We ran DFT-PBEsol on vanadium molybdenum germanide (VMoGe4) (P2_1/m) and found that its separation of the closest pair of atoms is 2.504 Å.
When FeTeS (P2_1/c) is calculated with DFT-PBE, the separation of the closest pair of atoms is 2.341 Å.
We ran DFT-PBE on Pb5S4Se (C2/m) and found that its separation of the closest pair of atoms is 2.990 Å.
When the (1 0 0) facet of hafnium(IV) oxide (HfO2) (P4_2/nmc) (d_slab = 8.9 Å) is calculated with DFT-r2SCAN (remark: doubtful), the separation of the closest pair of atoms is 1.993 Å.
We ran DFT-PBE on the Ni-In-Bi compound Ni3In2Bi2 (C2/m) and found that its separation of the closest pair of atoms is 2.687 Å.
We ran DFT-PBEsol on ordered PdGe0.5Si0.5 (P2_1) and found that its separation of the closest pair of atoms is 2.432 Å.
When beta-Cu2P2O7 (C2/m) is calculated with DFT-PBE, the separation of the closest pair of atoms is 1.525 Å.
When ordered Ga0.4Al0.6P (Cm) is calculated with DFT-r2SCAN, the separation of the closest pair of atoms is 2.363 Å.
When HfWO4 (P21) is calculated with DFT-PBEsol, the separation of the closest pair of atoms is 2.002 Å.
When ordered Hf0.5Ti0.5O2 (P2_1) is calculated with DFT-PBE, the separation of the closest pair of atoms is 1.873 Å.
We ran DFT-PBEsol on the Zr-Ni-Zn-Al compound Zr2NiZnAl2 (C2/m) and found that its separation of the closest pair of atoms is 2.382 Å.
We ran DFT-PBE on SnGeSb2Te5 (Cm) and found that its separation of the closest pair of atoms is 2.819 Å.
When CuTe2Br (P2_1/c) is calculated with DFT-PBE, the separation of the closest pair of atoms is 2.480 Å.
When molybdenum tetraphosphide (MoP4) (C2/c) is calculated with DFT-PBE, the separation of the closest pair of atoms is 2.213 Å.
We ran DFT-PBEsol on ordered PbSe0.8Te0.2 (C2/m) and found that its separation of the closest pair of atoms is 3.031 Å.
When ordered Sr0.6Ca0.4O (C2/m) is calculated with DFT (LDA), the separation of the closest pair of atoms is 2.378 Å.
We ran DFT-PBE on the Pd-Ni compound PdNi5 (C2/m) and found that its separation of the closest pair of atoms is 2.440 Å.
We ran DFT-PBEsol on ordered Hf0.5Zr0.5Si (P2_1/c) and found that its separation of the closest pair of atoms is 2.448 Å.
We ran DFT-PBE on tantalum molybdenum oxide (TaMoO4) (P2_1/c) and found that its separation of the closest pair of atoms is 2.001 Å.
When Al6P3Sb2As (C2) is calculated with DFT-PBE, the separation of the closest pair of atoms is 2.414 Å.
When Cu5Al (C2/m) is calculated with DFT-PBE, the separation of the closest pair of atoms is 2.551 Å.
We ran DFT-PBEsol on Na2CeYSe4 (C2/m) and found that its separation of the closest pair of atoms is 2.857 Å.
When InGaAlN3 (P21) is calculated with DFT-PBEsol, the separation of the closest pair of atoms is 1.892 Å.
We ran DFT-PBEsol on W2Cr5 (C2/m) and found that its separation of the closest pair of atoms is 2.427 Å.